DFT results

Task: estimate the DFT (LDA) result for a Ge atom occupying a B lattice site (site 2 of 2) in monoclinic boron disulfide in P2_1/c (1-in-8 replacement) (remark: doubtful).
Answer: total magnetic moment per cell 0.075 Bohr magnetons and largest on-site spin moment 0.015 Bohr magnetons

Q: What does AM05 give for a Cd substitutional in diamond cubic silicon in Fd-3m (1-in-54 replacement) (remark: doubtful: the moment doesn't fit the electron count, so bands are partly filled on this k-mesh)?
A: The total magnetic moment per cell is 0.749 Bohr magnetons and the largest on-site spin moment is 0.058 Bohr magnetons.

Task: estimate the r2SCAN+D3(BJ) result for a S atom occupying an I lattice site in monoclinic AlISe in C2/m (1-in-12 replacement) (remark: doubtful).
Answer: total magnetic moment per cell 0.332 Bohr magnetons and largest on-site spin moment 0.069 Bohr magnetons

Q: What does DFT-r2SCAN give for a Cu atom occupying a Sn lattice site (4-fold site) in monoclinic CdMg3O6Sn2 in Pm (1-in-4 replacement)?
A: The total magnetic moment per cell is 1 Bohr magnetons and the largest on-site spin moment is 0.614 Bohr magnetons.

Task: estimate the TASK result for a neutral Ta-on-Fe antisite in Mg2FeTaO6 in R3 (40-atom cell) (remark: not the ground state).
Answer: total magnetic moment per cell 13 Bohr magnetons and largest on-site spin moment 3.916 Bohr magnetons

Task: estimate the DFT (LDA) result for neutral interstitial F in tetragonal Hg2Se3TeZn2 in P-4m2 (calculated in a cell of 32 atoms) (remark: doubtful).
Answer: total magnetic moment per cell 0.000 Bohr magnetons and largest on-site spin moment 0.000 Bohr magnetons

Q: What does DFT-r2SCAN give for Pb substituting for La in La2NiO4 in Cmce (12.5% Pb) (remark: doubtful)?
A: The total magnetic moment per cell is 7 Bohr magnetons and the largest on-site spin moment is 1.493 Bohr magnetons.

Q: What does rVV10 give for a S atom occupying an I lattice site in monoclinic BeI4Zn in C2 (1-in-24 replacement) (remark: doubtful: it relaxed to a cell whose proportions differ from the given one's by over 8%)?
A: The total magnetic moment per cell is 1 Bohr magnetons and the largest on-site spin moment is 0.363 Bohr magnetons.